Computed values

Ni (nickel) by DFT (r2SCAN) -> total magnetic moment per atom 0.74 μB/atom; vs experimental value: saturation moment per atom 0.6 μB (bulk value)
IrSrBaO<sub>4</sub> (space group I4mm), +1.5% shear strain between [100] and [001] by DFT (PBEsol) -> density of states within about 0.2 eV of the Fermi energy 0.529 states/eV per atom, strain energy E<sub>s</sub> 0.523 meV/atom, τ 0.780 GPa